Calculated properties

IGZO [P2/m], substitutional antimony on the gallium site, Ga and Zn ordered in rows, charge +1, spin 1/2, about Cs symmetry, nucleus: O with 1 Sb at 2.02 Å and 3 In at 2.25 to 2.27 Å, 2.02 Å from the atom with the most spin
functional: r2SCAN on HSE06 geometries
remark: this charge is never the stable one
¹⁷O quadrupole coupling constant: -3.45 MHz
spin density integrated over the atom's Voronoi cell: 0.090 electrons

(2×1) reconstruction of clean Si(001), gain peak (mostly the Si-H stretch of SiH3 bonded to Si) in the infrared difference spectrum (after less before, reacting groups only, field normal to the surface, 20 cm-1 line width) of the step Si2H6(g) → Si2H5* + H* (at the two atoms of one dimer (bare Si and bare C)), 2.4 nm² per periodic cell
functional: r2SCAN+rVV10
remark: the product may have lower forms
harmonic vibrational frequency: 2077 cm^-1

LuAl₂ [Fd-3m], native aluminum interstitial, Al-Al dumbbell on the Al site, approximately along ⟨10-1⟩
functional: RPBE + dilute-defect thermodynamics with r2SCAN vibrations
remark: not checked against measurements
log10 of the equilibrium defect site fraction (per lattice site) at 400 °C, on-stoichiometry: -25.8
log₁₀ of the thermal-equilibrium defect concentration per lattice site at 400 °C for an 0.2 at.% Al excess: -23.4
log₁₀ of the thermal-equilibrium defect concentration per lattice site at 400 °C for an 0.2 at.% Lu excess: -28.2

the reaction Co(C2H5)Cl* → Co(C2H4)Cl* + H* on Al/Co-terminated CoAl(110)
functional: RPBE//rev-vdW-DF2
remark: this method puts whole depositions too far uphill; the program warned about an electronic state
reaction energy with each species adsorbed separately: 0.05 eV

the reaction CH3C(C)CHC(C)CH3* + O* → CH3C(C)CHC(C)CH2* + OH* on Ru(0001)
functional: RPBE//rev-vdW-DF2
remark: not checked against measurements
reaction energy with each species adsorbed separately: 1.00 eV

O-covered Ir(111) (0.25 ML, fcc sites, 2×2), Si atom (bonded to 4 C) of intact adsorbed SiMe4, at a coverage of 0.98/nm²
functional: r2SCAN+rVV10
minimum Si–C bond length: 1.86 Å
max. Si-C bond distance: 1.90 Å
vertical offset Δz from the highest non-H atom of the pre-adsorption surface: 2.9 Å

the reaction Mo(PhEt)* → Mo* + PhEt* on Mo(110) precovered with 8.0 O per nm², 1.12 nm² cell, PhEt: ethylbenzene
functional: r2SCAN+rVV10//rev-vdW-DF2
remark: the same calculation in rev-vdW-DF2 missed its lab check on clean surfaces' barriers; only an estimate, as no saddle converged
activation energy (Ea) relative to the adsorbed reactant state: 2.20 eV

Ga-Zn-O in the amorphous phase (Ga:Zn at. ratio 5:1), Ga atom (neighbours O at 1.79, 1.79 and 1.83 Å; nearest metal Ga at 2.73 Å; 1.98 Å from the defect) at an O vacancy holding one H (charge 0; as H on metal; the missing O was bonded to 2 Ga and 1 Zn; nearest metals Ga at 1.8 Å, Ga at 2.0 Å, Zn at 2.4 Å, Ga at 3.1 Å and Ga at 3.1 Å)
functional: r2SCAN meta-GGA
remark: not checked against measurements; a learned potential made the glass; this method's Ga and In couplings were 30 to 70% too small in two measured radicals; the isotropic part lacks core polarization; this form is never the stable one in HSE06
⁶⁹Ga isotropic hyperfine coupling constant: 515 MHz
gallium-69 principal hyperfine value of least magnitude: 456 MHz
⁶⁹Ga hyperfine principal value (intermediate in magnitude): 459 MHz
⁶⁹Ga hyperfine tensor eigenvalue of greatest magnitude: 630 MHz

non-crystalline HfO₂ carrying 6.7 OH per nm² of surface, C atom (bonded to 2 C and N) of intact adsorbed aniline, at a coverage of 0.84/nm²
functional: r2SCAN ΔSCF on r2SCAN+rVV10 geometries
remark: not checked against measurements; one small patch, and a learned potential made the glass
shift in carbon 1s binding energy from that of carbon bonded to nitrogen and 2 carbon atoms in aniline vapour: -0.79 eV
initial-state part of the C 1s shift (relative to C bonded to N and 2 C in gaseous aniline): 0.42 eV
final-state (screening) part of the C 1s shift (relative to C bonded to N and 2 C in gaseous aniline): -1.21 eV

Co(CO)₃(NO)/NiAl(110) adsorption system with a bare substrate, non-dissociative adsorption, θ = 1.08 nm⁻²
functional: r2SCAN+rVV10
remark: this method missed its lab check
adsorption energy, negative when adsorption is favourable: -2.42 eV

freestanding (011)-oriented Hf₀.₅Zr₀.₅O₂ thin film 8 cation layers thick, cut from the ferroelectric orthorhombic Pca2_1 phase, polar axis [001], Hf planes alternating with Zr planes, adsorbed F⁻ (positive face) and F on O sites (negative face), each at a coverage of 1 per 37 Å²
functional: one-shot HSE06 on r2SCAN+rVV10 orbitals and geometries
remark: not checked against measurements
E_surf (mean of both faces, relative to the crystal and free HF and H2O at 0 K): 0.86 J m-2
excess energy over the bulk monoclinic (P21/c) polymorph and free HF and H₂O molecules at 0 K: 316.6 meV per cation
energy of the parent bulk crystal relative to the bulk monoclinic (P21/c) phase: 66.1 meV per cation

Cu(111) (clean surface), tetrakis(dimethylamido)hafnium adsorbed on a full inhibitor layer of hexanethiol (bound by HexSH → C6H13S* + ½ H2; 6.1 per nm²), in-plane cell area 1.48 nm²
functional: r2SCAN+rVV10
closest-contact distance r_min from adsorbate H to inhibitor H: 2.32 Å
precursor Hf height above the top non-hydrogen atom of the undisturbed layer: 4.3 Å
Bader net charge of the adsorbate: 0.01 e

anatase TiO2 with 1 Sr for Ti and 2 interstitial H in 16 formula units, lowest arrangement found, stress-free, space group C2, the ideal anatase cell's axes a ≤ b, single domain at 0 K and fixed strain
functional: r2SCAN+rVV10 with PBEsol's Born charges and ε∞
remark: this method missed its lab check
average static dielectric constant: 37.9
εs along a: 43.4
b-axis static dielectric constant: 43.4
static permittivity parallel to the c axis: 26.8

titanium trialuminide [I4/mmm], substitutional silicon on the titanium site
functional: RPBE on r2SCAN geometries
remark: not checked against measurements
Si impurity formation energy, referenced to bulk Si and bulk Ti: 2.76 eV

cleavage of fluorine from surface-bound PF₂, with PF and F both staying adsorbed, on Mo₃Si(110) terminated by silicon
functional: r2SCAN+rVV10//rev-vdW-DF2
remark: the same calculation in rev-vdW-DF2 missed its lab check
activation energy (Ea) relative to the adsorbed reactant state: 0.37 eV

α-alumina, defect pair of a vacancy on the oxygen sublattice and a vacancy on the oxygen sublattice, defect charge +1, electron spin 1/2, point symmetry close to Ci
functional: PBEsol on HSE06 geometries
net spin magnetization summed over all Al sites: 0.70 electrons
net spin magnetization summed over all O sites: 0.30 electrons

non-crystalline SiO₂ with 4.1 surface OH groups per square nanometer, reaction Mo(CO)6 → Mo(CO)5* + CO at a full inhibitor layer of benzotriazole (bound by benzotriazole + OH* → C6H4N3* + H2O; 2.1 per nm²), in-plane cell area 1.45 nm²
functional: r2SCAN+rVV10
remark: one patch of a glass that a learned potential made; the slab has a lower form
reacting Mo···O separation at the transition state: 2.74 Å
reacting Mo···C separation at the transition state: 2.88 Å

AlSc [Pm-3m], V_Al–F complex
functional: r2SCAN+rVV10 on rescaled r2SCAN geometries
remark: not checked against measurements
log10 of the vacancy concentration per host atom required to trap 50% of the F at 100 °C: -18.8
log10 of the vacancy concentration per host atom required to trap 50% of the F at 400 °C: -10.5
log10 of the vacancy concentration per host atom required to trap 50% of the F at 800 °C: -6.7

MgCl₂ (top)/H-MoTe₂ (bottom) bilayer with antiparallel alignment and AbA AcB stacking, site order bottom to top, uppercase = anion, coherently strained layers
functional: r2SCAN+rVV10
remark: not checked against measurements
stacking energy relative to AbA BaC: 51.26 meV per unit cell
perpendicular distance between facing atomic planes of neighbouring layers: 3.996 Å
ΔV (top vacuum − bottom vacuum): 82.1 mV

In-Zn-O in the amorphous phase (In:Zn at. ratio 1:1), In atom (neighbours O at 2.08, 2.12, 2.15, 2.20 and 2.23 Å; H at 2.22 Å; nearest metal Zn at 2.93 Å; 2.22 Å from the defect) at interstitial H (charge 0; as H on metal; nearest metals Zn at 1.7 Å, In at 2.2 Å, Zn at 2.3 Å, In at 2.6 Å and Zn at 2.9 Å)
functional: r2SCAN meta-GGA
remark: a learned potential made the glass; the structure isn't a minimum in HSE06; this method's Ga and In couplings were 30 to 70% too small in two measured radicals; the isotropic part lacks core polarization; this form is never the stable one in HSE06
A_iso(¹¹⁵In): -158 MHz
¹¹⁵In A-tensor principal value (smallest by absolute value): -146 MHz
principal hyperfine parameter Aii of ¹¹⁵In (second largest in magnitude): -164 MHz
¹¹⁵In A-tensor principal value (largest by absolute value): -166 MHz

an isolated pair of neutral V and Tl atoms, lowest electronic state found
functional: scalar-relativistic r2SCAN
energy of the highest occupied orbital at an internuclear distance of 2.2 Å: -3.41 eV
energy of the highest occupied orbital at an internuclear distance of 2.4 Å: -3.30 eV

aqueous cleavage of the Ge-O bond of Ge(OH)3-OSiH3 (a cluster model of SiGe's oxide) by H2O2 (keeping its O-O bond), 3 extra explicit H2O, [etchant] = 1 M, associative pathway
functional: DLPNO-CCSD(T)/CBS//B3LYP-D4 plus ωB97M-V/SMD solvation
remark: this method missed its lab check
overall free-energy barrier ΔG‡ (25 °C, largest climb from the reactants or any earlier minimum): 87.7 kJ mol⁻¹
decadic logarithm of the Eyring–Polanyi rate per bond in s⁻¹ at 25 °C with etchant at 1 mol dm⁻³: -2.6

silicon-rich amorphous SiN:H containing 13 at.% hydrogen (modeled as Si₅₂N₅₆H₁₆), reaction Si-Si + HF → Si-F + H-Si of one molecule with one Si-Si bond, at one 2.6 Å bond picked for a low transition state, with the attacked Si bonded to 2 N and 2 Si, and the leaving Si to 1 N and 3 Si at angles of 109°, 112° and 126° to the bond, at the transition state
functional: r2SCAN+rVV10
remark: the glass is a bond-switching model
partial charge of the attacked silicon from Bader analysis: 1.95 e
partial charge (Bader) on the leaving Si: 0.92 e
q_Bader(F of the molecule): -0.78 e
Bader charge q(H) of the transferred atom: 0.34 e

Si-O bond-breaking step in wet etching of SiO₂ (modeled by the Si(OH)F₂-OSiH₃ cluster) by liquid water, extra explicit H2O: 3, medium: pure water, mechanism: associative
functional: DLPNO-CCSD(T)/CBS//B3LYP-D4 plus ωB97M-V/SMD solvation
remark: this method missed its lab check
free energy of the Si–O bond-breaking transition state TS4 relative to the isolated reactants at 25 °C: 49.5 kJ mol⁻¹
Gibbs energy ΔG of the post-reactive complex relative to the reactants at infinite separation (25 °C): 23.2 kJ mol⁻¹